Simulation summary

Q: What does TPSS give for monoclinic RaN2 in C2/c (+0.75% biaxial strain in the (010) plane)?
A: The average DOS within approximately ±0.2 eV of the Fermi level is 0.581 states/eV per atom.